PBE+U gives Ir₄Eu₃Ge₁₆ (I4/mmm) a magnetic moment of 0.30 μ_B/atom.
PBE+U predicts that SrNi4O7 (C2/c) has a magnetic moment of 0.00 μ_B/atom.
PBE+rVV10L predicts that MnCdSSe (R3m) (+2% biaxial strain in the (0001) plane) has a magnetic moment of 0.00 μ_B/atom.
PBEsol gives Ti₂CdEuO₆ (Fm3̄m) (at 12 GPa) a magnetic moment of 0.68 μ_B/atom.
WC gives WCrO6 (P4/mmm) (-3% biaxial strain in the (001) plane) a magnetic moment of 0.02 μ_B/atom.
r2SCAN predicts that Ni₃Pd₃Mn₂ (P4̄m2) has a magnetic moment of 1.36 μ_B/atom.
LDA predicts that TlCu₂Se₂O₁₀ (C2/m) (-1.5% biaxial strain in the (001) plane) has a magnetic moment of 0.00 μ_B/atom.
PBE predicts that Ni₅Co₄Fe₂Mn (Pmm2) (-0.8% biaxial strain in the (001) plane) has a magnetic moment of 1.47 μ_B/atom.
WC gives CaCu3Ti4O12 (Im-3) a magnetic moment of 0.00 μ_B/atom.
r2SCAN gives FeMoB₂ (Pmc2₁) a magnetic moment of 0.58 μ_B/atom.
HSE06 gives NbCrN2 (P4/mmm) (+3% uniaxial strain along [100], other dimensions held) a magnetic moment of 0.65 μ_B/atom.
LDA predicts that TaVO₄ (I4₁md) (+1% biaxial strain in the (001) plane) has a magnetic moment of 0.33 μ_B/atom.
r2SCAN gives Cr2GaAs (P21) (+6.75% shear strain between [100] and [010]) a magnetic moment of 0.87 μ_B/atom.
PBE predicts that Ni₃Co₃FePt (P4mm) (-1.5% biaxial strain in the (001) plane) has a magnetic moment of 1.24 μ_B/atom.
optB88-vdW predicts that Fe2Co3PtNi6 (Pm) (+2% biaxial strain in the (010) plane, other dimensions held) has a magnetic moment of 1.20 μ_B/atom.
PBEsol gives Mn₂P₂O₇ (manganese pyrophosphate) (C2/m) (started as C2/m) a magnetic moment of 0.91 μ_B/atom.